Computed values

At the PBE level, SnGe (C2/m) (ε_biax = +1.5% in the (010) plane) (remark: doubtful) shows an average Fermi velocity of 8.352 10⁵ m/s. According to LDA, Co₃Pt₂Cu₃ (P4mm) (ε_biax = -1% in the (001) plane) has a density of states within about 0.2 eV of the Fermi energy of 0.897 states/eV per atom, a spin polarization near the Fermi level of -51.42 % and a maximum site-projected spin moment of 1.617 μB. According to SevenNet-0 (machine-learned potential), Li2TaNbO6 (C2) has a formation energy from the elements of -2.57 eV/atom. According to PBE, froodite (Bi₂Pd) (initial symmetry C2/m) (remark: doubtful: it includes the strain energy of another functional's geometry) has a formation energy from the elements of -0.21 eV/atom. At the rev-vdW-DF2 level, NbRh (Pmma) (remark: doubtful: it includes the strain energy of another functional's geometry) shows a formation energy from the elements of -0.41 eV/atom. According to PBEsol, Ga₂Al₂SnO₈ (C2/m) (ε_biax = +1% in the (001) plane) has a volume per atom of 11.2 A^3/atom. At the revPBE+D3(BJ) level, GaPSe₄ (I4̄) (ε_biax = -3.6% in the (001) plane) (remark: doubtful: it relaxed to a cell whose proportions differ from the given one's by over 8%) shows an effective mass of electrons of 0.70 m_e. At the SevenNet-0+D3(BJ) (machine-learned potential) level, CdI2-type MgBr₂ (P3̄m1) shows a G_VRH of 9.33 GPa, a Hill-averaged Young's modulus of 23.65 GPa, a C11 of 56.41 GPa, a C12 of 18.45 GPa, a C13 of 4.41 GPa and a C33 of 16.94 GPa. At the PET-OMat-S (machine-learned potential) level, Ta₆CN₂ (C2/m) (remark: without LO-TO splitting) shows a highest phonon wavenumber at q = 0 (without LO–TO splitting) of 641 cm⁻¹. According to CHGNet 0.3.0+D3(BJ) (machine-learned potential), Pb2ZrSnO6 (R3m) (-2.25% uniaxial strain along [0001]) has a volume per atom of 14.3 A^3/atom. According to LDA, HfZrRuN₃ (P2₁/m) (cell parameters taken from HfZrNbN₃) (remark: doubtful) has a density of states within about 0.4 eV of the Fermi energy of 0.376 states/eV per atom. According to LDA, Ge2Si (Imma) (+2.25% shear strain between [001] and [100]) (remark: doubtful: the gap is so narrow that the bands may be inverted) has an effective mass of electrons of 0.12 m_e.